Computed values

| Formula | Symmetry | System | Theory | Remark | Result |
|---|---|---|---|---|---|
| initially clean Ir(111) after adsorption of 5.2 S atoms per nm² | - | simulation cell with a 0.76 nm² cross-section parallel to the surface | r²SCAN+rVV10 | from a provisional projection | bond-averaged S–Ir ICOHP for added S with 3-fold Ir coordination in an fcc hollow -3.37 eV; avg. S-Ir ICOBI bond order (fcc hollow, added S bonded to 3 Ir) 0.55 |
| amorphous indium-gallium oxide (1:5 In:Ga) | - | Ga atom (bonded to 6 O; 2.95 Å from the defect) at an O vacancy holding two H (charge +2; as one H on metal and a hydroxyl; the missing O was bonded to 3 Ga; nearest metals Ga at 2.0 Å, Ga at 2.2 Å, Ga at 2.6 Å, Ga at 3.2 Å and Ga at 3.4 Å) | r2SCAN | not checked against measurements; a learned potential made the glass; without the cell's charged background, about 0.2 eV higher per unit of positive charge; with the core hole its sign may differ | initial-state contribution to the Ga 1s binding energy shift from the average over Ga atoms in the defect-free film -0.17 eV; Ga 1s binding energy shift in the initial-state approximation, relative to the same atom without the defect 0.04 eV |
| cation-codoped polar orthorhombic Hf0.5Zr0.5O2 containing La (12.5% of cation sites) and W (6.25% of cation sites) | - | zero external stress, one Hf13Zr13La4W2O64 SQS supercell, one domain, index 1 for the long axis and 3 for the polar axis, pointing along P relative to fluorite | PBEsol | not checked against measurements | e33 -1.75 C/m2; e31 -1.96 C/m2; e32 -1.19 C/m2; e15 -0.23 C/m2; e24 0.58 C/m2 |
| α-quartz silicon dioxide | P3221 | Si-site Fe (Fe_Si), charge -1, spin 5/2, about C2 symmetry, nucleus: O with 2 Si at 1.60 to 1.63 Å, 4.03 Å from the atom with the most spin, mean of 2 alike | HSE06 | - | Fermi contact hyperfine coupling a_iso of ¹⁷O -0.30 MHz; ¹⁷O anisotropic HFCC A_aniso (A∥ = A_iso + 2A_aniso) -0.21 MHz; eQV_zz/h at the ¹⁷O nucleus -5.14 MHz; quadrupolar asymmetry parameter η_Q 0.30; site spin magnetisation (Voronoi-cell integration) 0.002 electrons; N_p↑ − N_p↓ in the atom's PAW sphere 0.002 electrons |